TiSi2 (space group Fddd), randomly placed Ti atoms on Si sites, 6.2 per 100 lattice sites, or 9% of the Si sites; DFT (PBEsol); shortest Ti–Ti distance 2.55 angstrom; smallest separation between any titanium atom and its nearest silicon neighbour 2.47 angstrom; shortest Si–Si distance 2.41 angstrom